DFT results

WNi2Co (No. 40) by r2SCAN meta-GGA (remark: doubtful: the cells may be in different spin or electronic states, so their differences needn't come from the stated change) → density of states within about 0.4 eV of the Fermi energy 0.772 states/eV per atom
CoPt4Ni3Si8 (Pm), Fe substituting for Pt (site 1 of 4), 1 in 8 by r2SCAN+rVV10 (remark: doubtful: it includes the strain energy of another functional's geometry) → energy of substitution 1.0 eV